## reaction 3 MoO2F2(g) + 4 CH3CH2OH(g) → Mo(s) + 2 MoOF3(g) + 8 CO(g) + 12 H2(g)
rev-vdW-DF2 results
remark: this method missed its lab check, putting depositions too far uphill
ZPE-uncorrected reaction energy (electronic energies only): 16.76 eV
free energy of reaction, ΔGr, at 200 °C and a partial pressure of 1 bar for each gas: 4.26 eV
free energy of reaction, ΔGr, at 300 °C and a partial pressure of 1 bar for each gas: 2.24 eV
free energy of reaction, ΔGr, at 400 °C and a partial pressure of 1 bar for each gas: 0.20 eV

## reaction 1/4 [CuCl]4(g) + 1/2 N2H4(g) → Cu(s) + 1/2 NHNH(g) + HCl(g)
optB88-vdW//rev-vdW-DF2 results
remark: this method missed its lab check, putting depositions too far uphill
ZPE-uncorrected reaction energy (electronic energies only): 0.58 eV
free energy of reaction, ΔGr, at 200 °C and a partial pressure of 1 bar for each gas: 0.02 eV
free energy of reaction, ΔGr, at 300 °C and a partial pressure of 1 bar for each gas: -0.07 eV
free energy of reaction, ΔGr, at 400 °C and a partial pressure of 1 bar for each gas: -0.16 eV

## the reaction 1/6 AlH3(N(CH3)3)(g) + IrCl(CO)3(g) → Ir(s) + 1/6 AlCl3(g) + 1/6 N(CH3)3(g) + 3 CO(g) + 1/2 HCl(g)
rev-vdW-DF2 results
remark: this method missed its lab check, putting depositions too far uphill
ZPE-uncorrected reaction energy (electronic energies only): 1.43 eV
free energy of reaction, ΔGr, at 200 °C and a partial pressure of 1 bar for each gas: -0.44 eV
free energy of reaction, ΔGr, at 300 °C and a partial pressure of 1 bar for each gas: -0.80 eV
free energy of reaction, ΔGr, at 400 °C and a partial pressure of 1 bar for each gas: -1.15 eV

## overall reaction 2 PtCl2(CO)2(g) + 8 SiHCl3(g) → Pt2Si(s) + 7 SiCl4(g) + 4 CO(g) + 4 H2(g)
r²SCAN+rVV10//rev-vdW-DF2 results
remark: this method missed its lab check, putting depositions too far uphill
ZPE-uncorrected reaction energy (electronic energies only): -3.05 eV
free energy of reaction, ΔGr, at 200 °C and a partial pressure of 1 bar for each gas: -5.69 eV
free energy of reaction, ΔGr, at 300 °C and a partial pressure of 1 bar for each gas: -6.16 eV
free energy of reaction, ΔGr, at 400 °C and a partial pressure of 1 bar for each gas: -6.63 eV

## reaction Rh(C2H4)2(acac)(g) + 9 O2(g) → Rh(s) + 9 CO2(g) + 11/2 H2(g) + 2 H2O(g), acac: acetylacetonate
RPBE//rev-vdW-DF2 results
remark: this method missed its lab check, putting depositions too far uphill
ZPE-uncorrected reaction energy (electronic energies only): -35.60 eV
free energy of reaction, ΔGr, at 200 °C and a partial pressure of 1 bar for each gas: -39.98 eV
free energy of reaction, ΔGr, at 300 °C and a partial pressure of 1 bar for each gas: -40.73 eV
free energy of reaction, ΔGr, at 400 °C and a partial pressure of 1 bar for each gas: -41.49 eV

## reaction Nb(CH3O)5(g) + 2 SiCl4(g) → NbSi2(s) + 5 CO(g) + 7/2 H2(g) + 8 HCl(g)
optB88-vdW//rev-vdW-DF2 results
remark: this method missed its lab check, putting depositions too far uphill
ZPE-uncorrected reaction energy (electronic energies only): 16.03 eV
free energy of reaction, ΔGr, at 200 °C and a partial pressure of 1 bar for each gas: 5.44 eV
free energy of reaction, ΔGr, at 300 °C and a partial pressure of 1 bar for each gas: 3.62 eV
free energy of reaction, ΔGr, at 400 °C and a partial pressure of 1 bar for each gas: 1.79 eV

## reaction 2 Ru(tmm)(CO)3(g) + 3 SiH4(g) → Ru2Si3(s) + 4 C2H2(g) + 6 CO(g) + 8 H2(g), tmm: trimethylenemethane
rev-vdW-DF2 results
remark: this method missed its lab check, putting depositions too far uphill
ZPE-uncorrected reaction energy (electronic energies only): 10.38 eV
free energy of reaction, ΔGr, at 200 °C and a partial pressure of 1 bar for each gas: 0.70 eV
free energy of reaction, ΔGr, at 300 °C and a partial pressure of 1 bar for each gas: -1.06 eV
free energy of reaction, ΔGr, at 400 °C and a partial pressure of 1 bar for each gas: -2.83 eV

## reaction Ir(EtCp)(cod)(g) + Al(CH3)3(g) → IrAl(s) + 18/7 cyclo[C(CCH2)CHCHCHCH](g) + 51/7 H2(g), cod: 1,5-cyclooctadiene
r²SCAN+rVV10//rev-vdW-DF2 results
remark: this method missed its lab check, putting depositions too far uphill
ZPE-uncorrected reaction energy (electronic energies only): 7.85 eV
free energy of reaction, ΔGr, at 200 °C and a partial pressure of 1 bar for each gas: 1.35 eV
free energy of reaction, ΔGr, at 300 °C and a partial pressure of 1 bar for each gas: 0.31 eV
free energy of reaction, ΔGr, at 400 °C and a partial pressure of 1 bar for each gas: -0.74 eV

## reaction 2 Ni(tmeda)Cl2(g) + SiH4(g) → Ni2Si(s) + 2 tmeda(g) + 4 HCl(g), tmeda: tetramethylethylenediamine
rev-vdW-DF2 results
remark: this method missed its lab check, putting depositions too far uphill
ZPE-uncorrected reaction energy (electronic energies only): -0.53 eV
free energy of reaction, ΔGr, at 200 °C and a partial pressure of 1 bar for each gas: -3.05 eV
free energy of reaction, ΔGr, at 300 °C and a partial pressure of 1 bar for each gas: -3.53 eV
free energy of reaction, ΔGr, at 400 °C and a partial pressure of 1 bar for each gas: -4.00 eV

## reaction Al(CH3CH(CH2)CH3)3(g) + Co(Me-amd)2(g) → CoAl(s) + CH3CH(CH3)CH3(g) + 2 CH3C(CH2)CH3(g) + 1/4 CH3CCH(g) + 13/4 CH3CN(g) + 3/4 HCN(g) + 15/4 H2(g), Me-amd: N,N'-dimethylacetamidinate
rev-vdW-DF2 results
remark: this method missed its lab check, putting depositions too far uphill
ZPE-uncorrected reaction energy (electronic energies only): 3.50 eV
free energy of reaction, ΔGr, at 200 °C and a partial pressure of 1 bar for each gas: -3.64 eV
free energy of reaction, ΔGr, at 300 °C and a partial pressure of 1 bar for each gas: -4.89 eV
free energy of reaction, ΔGr, at 400 °C and a partial pressure of 1 bar for each gas: -6.13 eV

## reaction Ta((CH3)3CN)(N(CH3)2)3(g) + 3 AlH3(N(CH3)3)(g) → Al3Ta(s) + (CH3)3CNH2(g) + 3 N(CH3)3(g) + 3 CH3NCH2(g) + 5 H2(g)
RPBE//rev-vdW-DF2 results
remark: this method missed its lab check, putting depositions too far uphill
ZPE-uncorrected reaction energy (electronic energies only): 1.50 eV
free energy of reaction, ΔGr, at 200 °C and a partial pressure of 1 bar for each gas: -4.00 eV
free energy of reaction, ΔGr, at 300 °C and a partial pressure of 1 bar for each gas: -5.04 eV
free energy of reaction, ΔGr, at 400 °C and a partial pressure of 1 bar for each gas: -6.09 eV

## the reaction chd(g) → 4 C(s) + 2 CH4(g), chd: 1,3-cyclohexadiene
rev-vdW-DF2 results
remark: not checked against measurements
ZPE-uncorrected reaction energy (electronic energies only): -2.61 eV
free energy of reaction, ΔGr, at 200 °C and a partial pressure of 1 bar for each gas: -3.19 eV
free energy of reaction, ΔGr, at 300 °C and a partial pressure of 1 bar for each gas: -3.29 eV
free energy of reaction, ΔGr, at 400 °C and a partial pressure of 1 bar for each gas: -3.38 eV

## the reaction 49/6 NiAl(s) + Ni(tmeda)Cl2(g) → 11/6 Ni5Al3(s) + 2 AlN(s) + 2 C(s) + 1/3 [AlCl3]2(g) + 4 CH4(g), tmeda: tetramethylethylenediamine
RPBE//rev-vdW-DF2 results
remark: this method missed its lab check, putting depositions too far uphill
ZPE-uncorrected reaction energy (electronic energies only): -7.34 eV
free energy of reaction, ΔGr, at 200 °C and a partial pressure of 1 bar for each gas: -9.83 eV
free energy of reaction, ΔGr, at 300 °C and a partial pressure of 1 bar for each gas: -10.26 eV
free energy of reaction, ΔGr, at 400 °C and a partial pressure of 1 bar for each gas: -10.68 eV

## the reaction RuO4(g) + 4 HCOOH(g) → Ru(s) + 4 CO2(g) + 4 H2O(g)
RPBE//rev-vdW-DF2 results
remark: this method missed its lab check, putting depositions too far uphill
ZPE-uncorrected reaction energy (electronic energies only): -6.45 eV
free energy of reaction, ΔGr, at 200 °C and a partial pressure of 1 bar for each gas: -8.34 eV
free energy of reaction, ΔGr, at 300 °C and a partial pressure of 1 bar for each gas: -8.73 eV
free energy of reaction, ΔGr, at 400 °C and a partial pressure of 1 bar for each gas: -9.12 eV

## reaction Co(acac)3(g) + SiH4(g) → CoSi(s) + 9/4 CH3CHCHC(CH3)O(g) + 15/4 CO(g) + 7/2 H2(g), acac: acetylacetonate
r²SCAN+rVV10//rev-vdW-DF2 results
remark: this method missed its lab check, putting depositions too far uphill
ZPE-uncorrected reaction energy (electronic energies only): 6.31 eV
free energy of reaction, ΔGr, at 200 °C and a partial pressure of 1 bar for each gas: 0.00 eV
free energy of reaction, ΔGr, at 300 °C and a partial pressure of 1 bar for each gas: -1.15 eV
free energy of reaction, ΔGr, at 400 °C and a partial pressure of 1 bar for each gas: -2.30 eV

## reaction 5 PtSi(s) + Pt(acac)2(g) → 3 Pt2Si(s) + 2 SiO2(s) + 13/2 C(s) + 7/2 CH4(g), acac: acetylacetonate
optB88-vdW//rev-vdW-DF2 results
remark: this method missed its lab check, putting depositions too far uphill
ZPE-uncorrected reaction energy (electronic energies only): -13.81 eV
free energy of reaction, ΔGr, at 200 °C and a partial pressure of 1 bar for each gas: -14.85 eV
free energy of reaction, ΔGr, at 300 °C and a partial pressure of 1 bar for each gas: -15.02 eV
free energy of reaction, ΔGr, at 400 °C and a partial pressure of 1 bar for each gas: -15.18 eV

## reaction CoCl2(g) + H2O(g) → Co(s) + 1/2 O2(g) + 2 HCl(g)
rev-vdW-DF2 results
remark: this method missed its lab check, putting depositions too far uphill
ZPE-uncorrected reaction energy (electronic energies only): 0.93 eV
free energy of reaction, ΔGr, at 200 °C and a partial pressure of 1 bar for each gas: 0.66 eV
free energy of reaction, ΔGr, at 300 °C and a partial pressure of 1 bar for each gas: 0.64 eV
free energy of reaction, ΔGr, at 400 °C and a partial pressure of 1 bar for each gas: 0.61 eV

## reaction Ru(acac)3(g) + Al(CH3)3(g) → RuAl(s) + Hacac(g) + 3/2 CH3CCC(CH3)O(g) + CH3CHO(g) + 3/2 CO(g) + 1/2 H2(g) + 2 CH4(g), Hacac: acetylacetone (enol), acac: acetylacetonate
RPBE//rev-vdW-DF2 results
remark: this method missed its lab check, putting depositions too far uphill
ZPE-uncorrected reaction energy (electronic energies only): 1.38 eV
free energy of reaction, ΔGr, at 200 °C and a partial pressure of 1 bar for each gas: -3.13 eV
free energy of reaction, ΔGr, at 300 °C and a partial pressure of 1 bar for each gas: -3.98 eV
free energy of reaction, ΔGr, at 400 °C and a partial pressure of 1 bar for each gas: -4.82 eV

## reaction Ta(CH3O)5(g) + 2 SiH3CH3(g) → TaSi2(s) + 5 CO(g) + 19/2 H2(g) + 2 CH4(g)
RPBE//rev-vdW-DF2 results
remark: this method missed its lab check, putting depositions too far uphill
ZPE-uncorrected reaction energy (electronic energies only): 8.34 eV
free energy of reaction, ΔGr, at 200 °C and a partial pressure of 1 bar for each gas: -1.51 eV
free energy of reaction, ΔGr, at 300 °C and a partial pressure of 1 bar for each gas: -3.18 eV
free energy of reaction, ΔGr, at 400 °C and a partial pressure of 1 bar for each gas: -4.86 eV

## reaction 20/3 Al3Sc(s) + Sc(acac)3(g) → 5 Al4C3(s) + 2 Sc2O3(s) + 11/3 ScH2(s) + 41/6 H2(g), acac: acetylacetonate
rev-vdW-DF2 results
remark: this method missed its lab check, putting depositions too far uphill
ZPE-uncorrected reaction energy (electronic energies only): -19.54 eV
free energy of reaction, ΔGr, at 200 °C and a partial pressure of 1 bar for each gas: -23.54 eV
free energy of reaction, ΔGr, at 300 °C and a partial pressure of 1 bar for each gas: -23.83 eV
free energy of reaction, ΔGr, at 400 °C and a partial pressure of 1 bar for each gas: -24.15 eV

## reaction Ti(CH3)Cl3(g) + 13/2 [AlH(CH3)2]2(g) → Al3Ti(s) + 7 Al(CH3)3(g) + 3 Al(CH3)2Cl(g) + 13/2 H2(g)
rev-vdW-DF2 results
remark: this method missed its lab check, putting depositions too far uphill
ZPE-uncorrected reaction energy (electronic energies only): 2.59 eV
free energy of reaction, ΔGr, at 200 °C and a partial pressure of 1 bar for each gas: -3.94 eV
free energy of reaction, ΔGr, at 300 °C and a partial pressure of 1 bar for each gas: -5.20 eV
free energy of reaction, ΔGr, at 400 °C and a partial pressure of 1 bar for each gas: -6.45 eV

## reaction 4 RuAl(s) + [Al(N(CH3)2)3]2(g) → 6 AlN(s) + 4 Ru(s) + 3 C(s) + 9 CH4(g)
rev-vdW-DF2 results
remark: this method missed its lab check, putting depositions too far uphill
ZPE-uncorrected reaction energy (electronic energies only): -13.65 eV
free energy of reaction, ΔGr, at 200 °C and a partial pressure of 1 bar for each gas: -18.98 eV
free energy of reaction, ΔGr, at 300 °C and a partial pressure of 1 bar for each gas: -19.92 eV
free energy of reaction, ΔGr, at 400 °C and a partial pressure of 1 bar for each gas: -20.84 eV

## reaction Si2Cl6(g) → 1/2 Si(s) + 3/2 SiCl4(g)
rev-vdW-DF2 results
remark: not checked against measurements
ZPE-uncorrected reaction energy (electronic energies only): -0.11 eV
free energy of reaction, ΔGr, at 200 °C and a partial pressure of 1 bar for each gas: -0.37 eV
free energy of reaction, ΔGr, at 300 °C and a partial pressure of 1 bar for each gas: -0.41 eV
free energy of reaction, ΔGr, at 400 °C and a partial pressure of 1 bar for each gas: -0.46 eV

## reaction 13/15 Al3Ta(s) + TaCl5(g) → 14/15 Ta2Al(s) + 5/6 [AlCl3]2(g)
rev-vdW-DF2 results
remark: this method missed its lab check, putting depositions too far uphill
ZPE-uncorrected reaction energy (electronic energies only): -1.66 eV
free energy of reaction, ΔGr, at 200 °C and a partial pressure of 1 bar for each gas: -1.58 eV
free energy of reaction, ΔGr, at 300 °C and a partial pressure of 1 bar for each gas: -1.57 eV
free energy of reaction, ΔGr, at 400 °C and a partial pressure of 1 bar for each gas: -1.56 eV

## reaction Co(acac)3(g) + 2 SiH3Cl(g) → CoSi2(s) + 2 CH3CCH(g) + 3 CH2CO(g) + 3 CO(g) + 11/2 H2(g) + 2 HCl(g), acac: acetylacetonate
rev-vdW-DF2 results
remark: this method missed its lab check, putting depositions too far uphill
ZPE-uncorrected reaction energy (electronic energies only): 13.26 eV
free energy of reaction, ΔGr, at 200 °C and a partial pressure of 1 bar for each gas: 2.81 eV
free energy of reaction, ΔGr, at 300 °C and a partial pressure of 1 bar for each gas: 0.96 eV
free energy of reaction, ΔGr, at 400 °C and a partial pressure of 1 bar for each gas: -0.89 eV

## the reaction [CoCl2]2(g) → 2 CoCl2(s)
RPBE//rev-vdW-DF2 results
remark: this method missed its lab check, putting depositions too far uphill
ZPE-uncorrected reaction energy (electronic energies only): -0.48 eV
free energy of reaction, ΔGr, at 200 °C and a partial pressure of 1 bar for each gas: 0.75 eV
free energy of reaction, ΔGr, at 300 °C and a partial pressure of 1 bar for each gas: 1.00 eV
free energy of reaction, ΔGr, at 400 °C and a partial pressure of 1 bar for each gas: 1.24 eV

## the reaction 4/3 AlH3(N(CH3)3)(g) + 1/2 [RhCl(CO)2]2(g) → RhAl(s) + 1/3 AlCl3(g) + 4/3 N(CH3)3(g) + 2 CO(g) + 2 H2(g)
rev-vdW-DF2 results
remark: this method missed its lab check, putting depositions too far uphill
ZPE-uncorrected reaction energy (electronic energies only): -1.52 eV
free energy of reaction, ΔGr, at 200 °C and a partial pressure of 1 bar for each gas: -4.05 eV
free energy of reaction, ΔGr, at 300 °C and a partial pressure of 1 bar for each gas: -4.53 eV
free energy of reaction, ΔGr, at 400 °C and a partial pressure of 1 bar for each gas: -5.01 eV

## reaction 13 Al(CH3CH(CH2)CH3)3(g) + 9/2 [Cu(Me-amd)]2(g) → Cu9Al4(s) + 9 Al(CH3CH(CH2)CH3)2(Me-amd)(g) + 21 CH3C(CH2)CH3(g) + 21/2 H2(g), Me-amd: N,N'-dimethylacetamidinate
RPBE//rev-vdW-DF2 results
remark: this method missed its lab check, putting depositions too far uphill
ZPE-uncorrected reaction energy (electronic energies only): -7.65 eV
free energy of reaction, ΔGr, at 200 °C and a partial pressure of 1 bar for each gas: -26.93 eV
free energy of reaction, ΔGr, at 300 °C and a partial pressure of 1 bar for each gas: -30.35 eV
free energy of reaction, ΔGr, at 400 °C and a partial pressure of 1 bar for each gas: -33.79 eV

## reaction 3 Ir(acac)(CO)2(g) + 10 SiH3Cl(g) → Ir3Si5(s) + 3 CH3C(O)CHCCH2(g) + 5 SiCl2(g) + 3/2 CO2(g) + 9/2 CO(g) + 15 H2(g) + 3/2 H2O(g), acac: acetylacetonate
r²SCAN+rVV10//rev-vdW-DF2 results
remark: this method missed its lab check, putting depositions too far uphill
ZPE-uncorrected reaction energy (electronic energies only): 10.81 eV
free energy of reaction, ΔGr, at 200 °C and a partial pressure of 1 bar for each gas: -1.52 eV
free energy of reaction, ΔGr, at 300 °C and a partial pressure of 1 bar for each gas: -3.80 eV
free energy of reaction, ΔGr, at 400 °C and a partial pressure of 1 bar for each gas: -6.10 eV

## the reaction TiF4(g) + 12 SiH2Cl2(g) → TiSi2(s) + 8 SiHCl3(g) + 2 SiF2(g) + 8 H2(g)
r²SCAN+rVV10//rev-vdW-DF2 results
remark: this method missed its lab check, putting depositions too far uphill
ZPE-uncorrected reaction energy (electronic energies only): 1.86 eV
free energy of reaction, ΔGr, at 200 °C and a partial pressure of 1 bar for each gas: -0.76 eV
free energy of reaction, ΔGr, at 300 °C and a partial pressure of 1 bar for each gas: -1.23 eV
free energy of reaction, ΔGr, at 400 °C and a partial pressure of 1 bar for each gas: -1.71 eV

## reaction 3 Rh(Me-amd)(CO)2(g) + 4 SiH4(g) → Rh3Si4(s) + 3 CH3NCCH2(g) + 3 HCN(g) + 6 CO(g) + 25/2 H2(g), Me-amd: N,N'-dimethylacetamidinate
rev-vdW-DF2 results
remark: this method missed its lab check, putting depositions too far uphill
ZPE-uncorrected reaction energy (electronic energies only): 8.34 eV
free energy of reaction, ΔGr, at 200 °C and a partial pressure of 1 bar for each gas: -4.57 eV
free energy of reaction, ΔGr, at 300 °C and a partial pressure of 1 bar for each gas: -6.85 eV
free energy of reaction, ΔGr, at 400 °C and a partial pressure of 1 bar for each gas: -9.15 eV

## reaction 5 Al(N(CH3)2)3(g) + TiCpCl3(g) → TiAl2(s) + 3 AlCl(g) + 15 CH3NCH2(g) + 5/2 C2H2(g) + 15/2 H2(g)
RPBE//rev-vdW-DF2 results
remark: this method missed its lab check, putting depositions too far uphill
ZPE-uncorrected reaction energy (electronic energies only): 26.49 eV
free energy of reaction, ΔGr, at 200 °C and a partial pressure of 1 bar for each gas: 7.41 eV
free energy of reaction, ΔGr, at 300 °C and a partial pressure of 1 bar for each gas: 4.06 eV
free energy of reaction, ΔGr, at 400 °C and a partial pressure of 1 bar for each gas: 0.70 eV